First-principles data

C10H22 (space group P-1) by BEEF-vdW -> mean electron mass 2.55 m_e
monoclinic MgMnO<sub>2</sub> (space group P2<sub>1</sub>/m), under +0.75% shear between [100] and [010] by r2SCAN -> mean electron mass 0.36 m_e
15R-silicon carbide, +1.6% axial strain along [1-100] at fixed cross-section by r2SCAN -> mean electron mass 0.35 m_e; vs experiment: unstrained SiC (15R, R3m): electron mass 1 m_e
monoclinic Pb<sub>2</sub>YNbO<sub>6</sub> (space group C2/m) by PBEsol -> mean electron mass 0.32 m_e
LiTaI6 (space group C2/m) by rev-vdW-DF2 (remark: doubtful) -> mean electron mass 0.89 m_e
monoclinic Ag<sub>2</sub>ZnGa<sub>2</sub>S<sub>5</sub> (space group Cm) by r2SCAN -> mean electron mass 0.18 m_e
orthorhombic Zr<sub>2</sub>N<sub>2</sub>Te (space group Immm) by PBEsol (remark: doubtful: the gap is so narrow that the bands may be inverted) -> mean electron mass 0.30 m_e
tetragonal Fr<sub>2</sub>AsOF<sub>5</sub> (space group I4mm) by MVS -> mean electron mass 0.69 m_e
tetragonal bismuth tantalate (space group P-4m2) by r2SCAN -> mean electron mass 0.87 m_e
monoclinic C<sub>2</sub>As<sub>2</sub>F<sub>12</sub>N<sub>2</sub>Te<sub>4</sub> (space group P2<sub>1</sub>/c), at p = 0.5 GPa by MS0 (remark: doubtful) -> mean electron mass 3.10 m_e
SrPb5Te6 (space group C2/m), +1.5% biaxial strain in the (001) plane by r2SCAN -> mean electron mass 0.20 m_e
orthorhombic GaAl<sub>5</sub>SbAs<sub>5</sub> (space group Pmm2), under +1.5% shear between [100] and [010] by r²SCAN+rVV10 (remark: doubtful) -> mean electron mass 0.30 m_e